DFT-r2SCAN run on Hf3Ti4TaN8 (R-3m) finished: cell volume per atom = 10 Å^3/atom
DFT-r2SCAN run on Ir1 Mg1 Sr1 (Pnma) finished: ε2^inter(3 eV) = 11, ε2^inter(5 eV) = 4.3
DFT-r2SCAN run on Hf1 Ru1 Zr4 (C2/m) finished: mean atoms-in-molecules (AIM) basin volume for Hf = 20.2 Å3, mean atoms-in-molecules (AIM) basin volume for Zr = 19.1 Å3, mean atoms-in-molecules (AIM) basin volume for Ru = 28.5 Å3
r2SCAN+rVV10 run on Ag3 Au1 Sb4 Sr2 (P4̄m2) finished: reflectance at 450 nm = 49 %, reflectance at 550 nm = 42 %, reflectance at 633 nm = 36 %, reflectance at 650 nm = 36 %
DFT-r2SCAN run on In2 Nb1 Ti3 (Cmmm) finished: mean atoms-in-molecules (AIM) basin volume for Ti = 13.0 Å3, mean atoms-in-molecules (AIM) basin volume for Nb = 22.2 Å3, mean atoms-in-molecules (AIM) basin volume for In = 24.6 Å3
DFT-r2SCAN run on post-aragonite strontium carbonate (remark: elastically unstable) finished: elastic modulus c11 = 83.3 GPa, elastic modulus c12 = 50.2 GPa, elastic modulus c13 = 26.4 GPa, elastic modulus c22 = 196 GPa, elastic modulus c23 = 44.1 GPa, elastic modulus c33 = 227 GPa
DFT-HSE06 run on SrCaSiO₄ (strontium calcium orthosilicate) (P2₁/m) finished: calculated energy band gap = 6.3 eV
DFT-r2SCAN run on Al1 Ga1 La1 (C2/m) finished: mean Bader effective charge QB of La = 1.26 e, mean Bader effective charge QB of Ga = -1.57 e, mean Bader effective charge QB of Al = 0.31 e
DFT-r2SCAN run on Rh2 Sc1 Si1 (Cmcm) finished: ħω_p = 3.86 eV, rms Fermi velocity ⟨v_F²⟩^(1/2) = 4.47 ×10⁵ m/s, figure of merit ρ0λ = 15.7 ×10⁻¹⁶ Ω m², smallest principal plasma frequency = 3.73 eV, largest intraband plasma frequency = 4.09 eV, resistivity × MFP along the best axis = 14.8 ×10⁻¹⁶ Ω m²
DFT-r2SCAN run on Cu1 In4 Ir1 Sr2 (Amm2) finished: mean atoms-in-molecules (AIM) basin volume for Sr = 19.9 Å3, mean atoms-in-molecules (AIM) basin volume for Ir = 27.9 Å3, mean atoms-in-molecules (AIM) basin volume for Cu = 19.9 Å3, mean atoms-in-molecules (AIM) basin volume for In = 26.7 Å3
r2SCAN shifted to the HSE06 gap run on Gd1 H4 N1 O12 P4 (C2/c) finished: long-wavelength refractive index = 1.58, optical permittivity ε_opt = 2.50, refractive index at a wavelength of 589 nm = 1.59, static electronic birefringence = 0.023, double refraction for 589 nm light = 0.024, Abbe no. = 95
DFT-r2SCAN run on Ba2 Ge4 Pd5 (Fmmm) finished: mean atoms-in-molecules (AIM) basin volume for Ba = 26.7 Å3, mean atoms-in-molecules (AIM) basin volume for Pd = 21.3 Å3, mean atoms-in-molecules (AIM) basin volume for Ge = 18.9 Å3
DFT-r2SCAN run on Er1 Ga2 Ni1 (Cmcm) (remark: metallic, and in good metals electrons carry most of the heat) finished: ratio of bulk modulus to shear modulus = 1.79, longitudinal sound velocity = 4.53 km s⁻¹, shear-wave speed cs = 2.56 km s⁻¹, Debye sound velocity vD = 2.85 km s⁻¹, Debye temperature TD = 332 K, minimum lattice contribution to the thermal conductivity = 0.82 W/m·K
r2SCAN shifted to the HSE06 gap run on Li₂ZrN₂ (lithium zirconium nitride) (P3̄m1) finished: long-wavelength refractive index = 2.53, optical permittivity ε_opt = 6.40, refractive index at a wavelength of 589 nm = 2.69, static electronic birefringence = 0.276, double refraction for 589 nm light = 0.343, Abbe no. = 12
DFT-r2SCAN run on BaSrYBiO6 (F-43m) finished: density ρ = 6.58 g/cm3
r2SCAN shifted to the HSE06 gap run on Be1 Ce3 Cr1 S7 (P6₃) finished: calculated blueshift of the absorption onset from the bandgap = 0.03 eV, direct-transition absorption onset at α = 10 × 10⁴ cm⁻¹ = 2.17 eV, α at 589 nm (direct transitions only) = 0.00 per μm, ideal solar cell efficiency for a 0.5 μm thick absorber with direct absorption only = 17.9 %
DFT-r2SCAN run on Al4 Ca2 Ga3 Mg1 (P4̄m2) finished: mean interband ε″ (800–2500 nm) = 27
DFT-r2SCAN run on Rh3IrPt12 (P4/mmm) (remark: metallic, and in good metals electrons carry most of the heat) finished: ratio of bulk modulus to shear modulus = 3.02, longitudinal sound velocity = 4.33 km s⁻¹, shear-wave speed cs = 2.08 km s⁻¹, Debye sound velocity vD = 2.34 km s⁻¹, Debye temperature TD = 282 K, minimum lattice contribution to the thermal conductivity = 0.78 W/m·K
r2SCAN+rVV10 run on AgCd3Br8 (C2/m) finished: formation energy from the elements = -0.8 eV per atom
DFT-r2SCAN run on Sr2ZrGeS5 (Cmc21) finished: mean Bader effective charge QB of Sr = 1.55 e, mean Bader effective charge QB of Zr = 2.16 e, mean Bader effective charge QB of Ge = 0.91 e, mean Bader effective charge QB of S = -1.23 e
r2SCAN+U run on Eu2 O4 V1 (C2/m) finished: O 2p electron count per atom (filled states) = 4.9, occupied O 2p band center relative to the Fermi level = -4.56 eV
DFT-HSE06 run on Cd1 O2 Zn1 (Pna2₁) finished: calculated energy band gap = 1.6 eV
r2SCAN+rVV10 shifted to the HSE06 gap run on ZrSe₃ (zirconium triselenide) (P2₁/m) finished: long-wavelength refractive index = 3.09, optical permittivity ε_opt = 9.57, refractive index at a wavelength of 589 nm = 3.77, static electronic birefringence = 0.598, double refraction for 589 nm light = 0.862, direct-transition absorption onset at α = 1 × 10⁴ cm⁻¹ = 1.64 eV
DFT-r2SCAN run on Ba2 La1 O12 Ru3 (C2/m) finished: formation energy from the elements = -1.9 eV per atom